Computed values

Formula & Symmetry & System & Functional & Remark & Result \\
\hline
chlorinated monoclinic HfO2(-111), with 9.2 Cl per nm² & - & reaction Hf* + 4 Cl* + 4 CH3COOH(g) → Hf vacancy + Hf(CH3COO)4(g) + 4 HCl(g) at a top Hf atom (originally bonded to 4 O and 3 Cl), 1.31 nm² cell & rev-vdW-DF2//r2SCAN+rVV10 & r2SCAN+rVV10 missed its lab check on which materials etch; includes the strain of a crowded layer; may include a rearrangement of the surface & overall reaction energy per atom removed 0.49 eV \\
individual boron adatom on the surface of monolayer 1T-ZrS₂ & - & - & transition-state theory on rev-vdW-DF2 with r2SCAN+rVV10's prefactor & the same calculation in r2SCAN+rVV10 missed its lab check on barriers & rate per path of hopping in the easiest direction (25 °C) 95 s⁻¹; rate per path of hopping in the easiest direction (100 °C) 16000 s⁻¹; rate per path of hopping in the easiest direction (250 °C) 5.3e+06 s⁻¹; rate per path of hopping in the easiest direction (400 °C) 1.3e+08 s⁻¹ \\
(Zn, Ti) co-doped layered hexagonal GaN with 16.7% Zn and 16.7% Ti on the cation sites, layers held flat & - & in-plane lattice fixed to that of wurtzite (0001) at 0% biaxial strain, one Ga₃₂Zn₈Ti₈N₄₈ special quasirandom structure & r2SCAN+rVV10 & - & effective coordination number of Ga 3.1; mean bond length of Ga 1.857 Å; effective coordination number of Zn 3.1; mean bond length of Zn 1.911 Å; effective coordination number of Ti 3.7; mean bond length of Ti 1.900 Å \\
V_N–O pair near the Si₃N₄/Al₀.₂₅Ga₀.₇₅N heterointerface on the polar faces & - & interface 2, Al₀.₂₅Ga₀.₇₅N (0001̄) (N face)/amorphous Si₃N₄, d = 1.4 Å into the Si₃N₄ & HSE06 hybrid DFT & one site in one model; not checked against measurements & passivation reaction energy (negative if exothermic) exchanging atoms with O2 molecules (Fermi level at mid-gap of Al0.25Ga0.75N) -4.81 eV; passivation reaction energy (negative if exothermic) from H2O, releasing H2 (Fermi level at mid-gap of Al0.25Ga0.75N) -2.20 eV \\
amorphous In-Zn oxide (In:Zn = 1:2) & - & O atom (bonded to 1 In and 3 Zn; 3.33 Å from the defect) at interstitial H (charge -1; as H on metal; nearest metals In at 1.9 Å, In at 2.0 Å, Zn at 2.8 Å, In at 2.9 Å and Zn at 3.1 Å) & r2SCAN meta-GGA & not checked against measurements; a learned potential made the glass; usually not the lowest form at this charge; without the cell's charged background, about 0.2 eV higher per unit of positive charge; with the core hole its sign may differ & initial-state O 1s binding-energy shift (relative to its element's mean in the defect-free film) -0.24 eV; initial-state O 1s binding-energy shift (relative to the same atom without the defect) -0.06 eV \\
wurtzite CdSe (P6₃mc) in which I replaces 6.25% of the Se atoms, a dopant density of 1.1×10²¹ cm⁻³ & - & neutral dopants in a periodic supercell, lattice constants fixed at the undoped r2SCAN+rVV10 values, without SOC & TASK on r2SCAN geometries & not checked against measurements & number of free electrons per dopant 1 \\
cubic zirconium nitride (ZrN) & Fm3̄m & bound S–vacancy pair, with the vacancy on the Zr site,, S in 1-fold N coordination & RPBE on rescaled r2SCAN geometries & not checked against measurements; the lowest interstitial has a host atom off its site, which may take a high barrier to reach; in the undisturbed crystal it would dissolve less, bind to vacancies much more strongly and perhaps move faster; the small cell strains the interstitial, raising its energy & binding energy of interstitial S to the vacancy (positive if they attract, without zero-point energy) 1.68 eV; binding energy of interstitial S to the vacancy (positive if they attract, with zero-point energy from r2SCAN) 1.70 eV \\
amorphous phase of Al₃O₃N & - & one N2 molecule, at one cell's bottleneck, in a ring of 5 Al, 1 N and 4 O atoms, centred 1.27 Å from the nearest atom of the undisturbed glass, closest contact N to Al 2.04 Å & r2SCAN+rVV10 & a learned potential made the glass; bonds of the glass change; for the intact gas, which may also react with the glass; the gas is partly an ion, which semilocal DFT favours; one of the path's saddles is unconfirmed, so the barrier may be too low; a lower path may be missing & length of the hop over the barrier 2.0 Å; largest net move of an atom of the glass in the hop over the barrier 0.8 Å; barrier of that single hop from its shallower side (at coarser settings) 0.01 eV; barrier of that single hop from its deeper side (at coarser settings) 1.24 eV \\
HfO₂/SiO₂ bilayer on (001)-oriented Si₀.₇₅Ge₀.₂₅ epitaxially strained to the Si lattice & - & Si atom (bonded to 1 H at 1.48 Å, 2 Si at 2.32 to 2.33 Å and 1 Ge at 2.38 Å; bonded to the added H; 1.6 Å into the Si0.75Ge0.25 from the Si0.75Ge0.25/SiO2 interface at the channel's upper face) at a Si vacancy with added 2 H (charge 0; 2.5 Å into the Si0.75Ge0.25 from the Si0.75Ge0.25/SiO2 interface at the channel's upper face) in a stack & HSE06 ΔSCF & atoms' shifts narrowly missed their lab check; one small model of the interface; the alloy is an ordered stand-in; the frozen core made Si's shifts 12% too large in test molecules & core-level Si 2p binding-energy shift (relative to the mean line inside the Si0.75Ge0.25 without the defect) -0.14 eV \\
H-terminated Si₀.₅Ge₀.₅(100)-(2×1) (one H per dimer atom) & - & surface Ge atom (bonded to H and 2 Ge, and to Al of the adsorbate; 0.3 Å above the adsorbate-free surface's top heavy atom) beside reacted Al(NMe2)3 (inserted into a surface Ge-Si bond), surface coverage 0.82 nm⁻² & r2SCAN on r2SCAN+rVV10 geometries & one random arrangement of the alloy; other products may be lower & Bader charge of Ge (ground state) -0.17 e; Bader charge of Ge (with the core hole, counting its charge) -0.29 e \\
reaction Al(N(CH3)2)I* → Al(N(CH3)2)* + I* on Al/Cu-terminated η2-CuAl(001) (axes b < c < a) & - & - & harmonic transition-state theory on r2SCAN+rVV10//rev-vdW-DF2 & the same calculation in rev-vdW-DF2 missed its lab check on barriers & log10 of the forward rate constant in s⁻¹ (200 °C) 7.1; log10 of the forward rate constant in s⁻¹ (300 °C) 8.0; log10 of the forward rate constant in s⁻¹ (400 °C) 8.7; log10 of the backward rate constant in s⁻¹ (300 °C, per site at unit coverages) 9.4 \\
bixbyite dysprosia & - & Ca incorporated on the Dy sublattice, Wyckoff 8a site, 6-fold coordinated by O, mean neighbour distance 2.28 Å & r2SCAN meta-GGA & - & unpaired electrons outside 4f shells (charge +1) 0.0 \\
MgZn3Se4 & P-43m & interstitial Ta, an ordered alloy, in the growth that favours it most, with chemical potentials relative to the elements of -0.06 eV for Ta & r2SCAN with HSE06 band edges & a lower state may be missing; an unsure finite-size correction; not checked against measurements & formation energy with Fermi level at valence band top (charge +5) 0.28 eV; formation energy with Fermi level at valence band top (charge +4) 0.28 eV; formation energy with Fermi level at valence band top (charge +3) 0.33 eV \\
sphalerite-type GaN with Be and Sn occupying 8.33% and 8.33% of the cation sublattice, respectively & - & cell and ions relaxed to zero stress, single Ga₄₀Be₄Sn₄N₄₈ SQS cell & HSE06 on r2SCAN+rVV10 geometries & this method missed its lab check & calculated band gap (counting any defect levels) 2.68 eV \\
c-boron arsenide & - & defect pair of C incorporated on the As sublattice and C incorporated on the As sublattice, charge 0, Cs symmetry, local vibrational mode: the 3rd highest of 12 found about its light atoms & r2SCAN meta-GGA & the structure may be metastable in r2SCAN; further local modes may be missing & share of the mode's kinetic energy (on the defect's C with the longer distance to its nearest B) 0.59; share of the mode's kinetic energy (on a B 1.62 Å from the defect's C, the higher in share of 2 such) 0.19; share of the mode's kinetic energy (on a B 1.62 Å from the defect's C, the lower in share of 2 such) 0.18; share of the mode's kinetic energy (on a B 1.63 Å from the defect's C) 0.02; angle of the motion from a ⟨110⟩ direction (for the defect's C with the longer distance to its nearest B) 1 degrees \\
amorphous SiO₂ bearing 1.4 free OH groups per nm² & - & reaction Si* + 2 BBr3(g) → [2 B in Si's place, with 2 Br adsorbed]* + SiBr4(g) at a top Si atom (originally bonded to 4 O), 1.45 nm² surface cell & r2SCAN+rVV10 & not checked against measurements; a state may be metastable; another Si also takes a fifth neighbour, which the equation doesn't show; one patch of a glass that a learned potential made; the site is in a strained three-membered ring; the surface is metastable, as it has a lower form & reaction energy of the conversion -3.41 eV \\
cassiterite (tin dioxide) & - & Zn incorporated on the Sn sublattice, charge -1, spin 1/2, about Cs symmetry, nucleus: Sn with 6 O at 2.06 to 2.07 Å, 3.72 Å from the atom with the most spin & DD-PBE0 on HSE06 geometries & the isotropic part lacks core polarization & isotropic ¹¹⁹Sn hyperfine coupling a 8.46 MHz; axial ¹¹⁹Sn hyperfine coupling b (A∥ = a + 2b) -0.46 MHz \\
amorphous In-Ga-Zn-O (In:Ga:Zn = 2:1:3) & - & Ga atom (bonded to 4 O; 2.75 Å from the defect) at an O vacancy holding two H (charge 0; as two H on metals; the missing O was bonded to 3 In and 1 Zn; nearest metals In at 2.0 Å, In at 2.1 Å, Zn at 2.5 Å, In at 2.6 Å and Zn at 3.2 Å) & LAK on r2SCAN geometries & such values missed their lab check; a learned potential made the glass & quadrupole coupling C_Q of ⁷¹Ga 17.4 MHz \\
bare (100) face of TiN & - & Cl atom (bonded to Ti of the surface; one of 2 alike) of the adsorbed product of the step TiCl3* → TiCl2* + Cl* (earlier: TiCl4 dissociates at its bond to Cl), surface coverage 0.86 nm⁻² & RPBE ΔSCF on r2SCAN+rVV10 geometries & not checked against measurements; the product may have lower forms & core-level Cl 2p3/2 binding-energy shift (relative to Cl bonded to Ti in gaseous TiCl4, after adding the adsorbate-free surface's work function) -5.35 eV \\
tetragonal hafnium silicate (HfSiO₄) & I4₁/amd & defect pair of antisite Si on the Hf sublattice and Ti incorporated on the Hf sublattice, charge -1, spin 1/2, about Cs symmetry, nucleus: Si with 4 O at 1.63 to 1.65 Å, 3.12 Å from the atom with the most spin & r2SCAN on HSE06 geometries & the isotropic part lacks core polarization & isotropic ²⁹Si hyperfine coupling a -6.00 MHz; axial ²⁹Si hyperfine coupling b (A∥ = a + 2b) -0.62 MHz \\
gallium nitride (GaN) & - & defect pair of Li incorporated on the Ga sublattice and a Li interstitial, charge +1, spin 1, about Cs symmetry, nucleus: Ga with 4 N at 1.93 to 1.94 Å, 1.94 Å from the atom with the most spin & HSE06 hybrid DFT & the isotropic part lacks core polarization & isotropic ⁶⁹Ga hyperfine coupling a -46.2 MHz; axial ⁶⁹Ga hyperfine coupling b (A∥ = a + 2b) 0.75 MHz \\
Ge(100)-(2×1), with one OH and one H on each dimer, and every OH on the same side of the row & - & In atom (in C2H6In; bonded to 2 C, and to 2 O of the surface) of the adsorbed product of the step O-H* + InMe3 → O-InMe2* + CH4, coverage 0.78 per nm² & r2SCAN on r2SCAN+rVV10 geometries & the product may have lower forms & Bader charge of In (ground state) 1.42 e; Bader charge of In (with the core hole, counting its charge) 1.82 e; adsorbate's gain of Bader electrons with the core hole (which overstates the charge transfer) 0.23 \\
P42/nmc-phase ZrO₂ whose cation sites are 12.5% Gd and whose anion sites are 6.25% F & - & cell and ions relaxed to zero stress, single Zr₂₈Gd₄O₆₀F₄ SQS cell & r2SCAN+rVV10 & this method missed its lab check & energy relative to the polar Pca21 phase 9.1 meV per formula unit \\
the aqueous cleavage of the In-N bond of In(OH)F(H2O)-NHIn(OH)2(H2O) (a cluster model of InN) by H2O2 (keeping its O-O bond) & - & 3 further explicit waters, etchant at 1 mol/L, a path on which the metal first binds the new group & ωB97M-V/SMD//B3LYP-D4 & this method missed its lab check; includes the metal's uptake of water; the metal may hold too few waters; forms with a further bridge, which can be much lower, were left out & Gibbs energy of the reactant complex relative to the separated reactants (25 °C) -38.9 kJ/mol; Gibbs energy of the first transition state relative to the separated reactants (In-O forms, 25 °C) -25.1 kJ/mol; Gibbs energy of the intermediate relative to the separated reactants (with the bond whole and a new group other than water on the metal, 25 °C) -38.8 kJ/mol; Gibbs energy of the second transition state relative to the separated reactants (In-N breaks and H transfer, 25 °C) 27.5 kJ/mol; Gibbs energy of the product complex relative to the separated reactants (25 °C) -26.4 kJ/mol \\